Calculated properties

Co3Si (P63/mmc, hexagonal), antimony on the silicon site, site fraction 1/6 | DFT (r2SCAN) | lattice constant a: 4.945 Å | lattice constant c: 3.959 Å | mean distance from the doped site to its 12 nearest neighbours: 2.522 Å | change in volume per atom: 3.470 %
Sc3Rh2Pt (P4/mmm, tetragonal), titanium on the scandium site (next to 4 Pt and 4 Rh), Ti doping level: 3.7% | DFT (r2SCAN) (remark: doubtful: the k-mesh, or the interpolation on it, may be too coarse) | lattice constant a: 3.268 Å | lattice constant c: 9.483 Å
MgTi (P4/nmm) | DFT (r2SCAN) | lattice constant a: 2.882 Å | lattice constant c: 9.368 Å
Cu2ZnSnS4 (Pmn21), V substituting for Sn, 1 in 4 | hybrid DFT (HSE06) | lattice constant a: 7.619 Å | lattice constant b: 6.624 Å | lattice constant c: 6.303 Å | mean distance from the doped site to its 4 nearest neighbours: 2.244 Å | change in volume per atom: -1.734 %